{"compound": "K2B4BiPO12", "space_group": "P-1", "method": "HSE06", "energy of formation [eV/atom]": -2.05}
{"compound": "SrPd3Ga", "space_group": "P4/nmm", "method": "PBEsol", "energy of formation [eV/atom]": -0.58}
{"compound": "Ag2Si4Bi5As", "space_group": "P1", "method": "r2SCAN", "energy of formation [eV/atom]": 0.31}
{"compound": "Li2TaO3", "space_group": "C2/m", "method": "LDA", "energy of formation [eV/atom]": -2.79}